We ran r2SCAN+rVV10 on the etch step (*O)Si(OH)3 + H2O(g) + H2O(g) → *OH + H2O(g) + Si(OH)4(g) (H2O breaking the last Si-O back bond, with a second H2O as the proton's relay; once the site has reacted with 1 H2O) on amorphous SiO₂ surface with 4.1 OH nm⁻² (initial d(Si–O) = 1.61, 1.62, 1.63, 1.64 Å at one Si site, 1.45 nm² supercell) (remark: one patch of a glass that a learned potential made; one site of one small amorphous model; the surface is metastable, as it has a lower form) and found that its new O–H bond length in the product is 0.96 Å.